Task: estimate the r2SCAN meta-GGA result for NaNO3 (P4332) (partner: NaCl(001), face: (1 0 0)).
Answer: work of adhesion to NaCl(001) (r2SCAN) 0.13 J/m^2, r2SCAN ratio of work of adhesion on NaCl(001) to work of cohesion 0.38 and interface energy with NaCl(001) (r2SCAN) 0.24 J/m^2